Computed values

crystal  space group  method  remark  result
Sn2SiGeSe8  P-1  r²SCAN+D3(BJ)  doubtful  hole mass (harmonic mean over directions) 0.437 m_e
InSiS3  C2/m, #12  SG4  -  hole mass (harmonic mean over directions) 1.143 m_e
BeCd2Zn3Te6  P3m1, #156  LDA  -  hole mass (harmonic mean over directions) 0.234 m_e
Pb2ZrTiO6  Cm  MS1  -  hole mass (harmonic mean over directions) 0.574 m_e
Pb3HgTe4  R3m, #160  r²SCAN+rVV10  -  hole mass (harmonic mean over directions) 0.444 m_e
SrIn2P2  R-3m, #166  r²SCAN  -  hole mass (harmonic mean over directions) 0.141 m_e; shear modulus (Hill average) 37.40 GPa; Young's modulus (Hill average) 92.04 GPa; elastic constant C11 114.3 GPa; elastic constant C12 26.14 GPa
Rb2NaLiS2  P-4m2  rMGGAC  -  hole mass (harmonic mean over directions) 1.380 m_e
ZnHfS3  R-3c, #167  vdW-DF3-opt2  -  hole mass (harmonic mean over directions) 0.384 m_e
Zn2SnSe4  I-42m, #121  GGA-PBEsol  -  hole mass (harmonic mean over directions) 0.241 m_e; shear modulus (Hill average) 21.25 GPa; Young's modulus (Hill average) 53.19 GPa; elastic constant C11 50.68 GPa; elastic constant C12 24.35 GPa; elastic constant C13 28.65 GPa
LiGaSn2O6  R3, #146  r²SCAN  -  hole mass (harmonic mean over directions) 1.906 m_e
Be3Zn2Se5  R3m, #160  vdW-DF2  -  hole mass (harmonic mean over directions) 0.398 m_e
NaZnCdGaO4  I-4, #82  WC  doubtful: it relaxed to a cell whose proportions differ from the given one's by over 8%  hole mass (harmonic mean over directions) 0.563 m_e; shear modulus (Hill average) 26.69 GPa; Young's modulus (Hill average) 72.47 GPa; highest zone-centre vibration of the computed cell 623.9 cm⁻¹; energy of mixing from NaCd2GaO4 and NaZn2GaO4 in the I-42m structure -5.98 meV/atom; Poisson's ratio (Hill average) 0.358
NaKS  P4/nmm  GGA-PBEsol  doubtful  hole mass (harmonic mean over directions) 1.705 m_e
Li2CaMgBr4Cl2  P1  EV93  doubtful  hole mass (harmonic mean over directions) 2.277 m_e
CaAlSnH  P3m1, #156  LDA  -  hole mass (harmonic mean over directions) 0.159 m_e
Cd2ZnTe3  Cmc21, #36  GGA-PBEsol  -  hole mass (harmonic mean over directions) 0.183 m_e; shear modulus (Hill average) 16.07 GPa; Young's modulus (Hill average) 42.94 GPa; Poisson's ratio (Hill average) 0.336; longitudinal speed of sound in a polycrystal 3.340 km/s